Calculated properties

formula; symmetry; system; theory; result
tetragonal BaAgSF; P4/nmm; -; r2SCAN+rVV10; bulk modulus B 62 GPa
monoclinic ZnSnP₂; Cm; neutral zinc vacancy, Zn-rich regime; r2SCAN; defect formation enthalpy ΔHf 3.2 eV
rhombohedral K₃La₄InSe₈; R3̄m; -; r2SCAN+rVV10; "hydrogenic acceptor level depth EA − EV 21.3 meV; effective Bohr radius of a hydrogenic acceptor 18.4 Å; hydrogenic donor ionization energy ED 48.7 meV; donor Bohr radius 8.5 Å; total (electronic + ionic) dielectric constant ε0 for screening of a point charge 18.8"
Cu6IrO8; Immm; (101) surface; r2SCAN; specific surface energy 1.0 J/m^2
MgPd4; P213; -; r2SCAN; "shear elastic modulus 40 GPa; modulus of elasticity 110 GPa"
monoclinic TiPd₄Zn₃; P2₁/m; (001) facet, slab: large; the study of adsorption in HSE06+D4 (starting from r2SCAN's structures); "energy change on oxygen adsorption using the HSE06 hybrid functional with Grimme's D4 dispersion 1.03 eV; HSE06-D4 adsorption energy of CO -1.06 eV; oxygen adsorption energy minus CO adsorption energy from HSE06 with the D4 dispersion correction 2.09 eV"
orthorhombic HoCoGe₂; Cmcm; -; r2SCAN; atomic volume 17 A^3/atom
trigonal CsTa₁₄Si₁₄N₃₅; P3̄; -; r2SCAN; "shear elastic modulus 40 GPa; modulus of elasticity 104 GPa"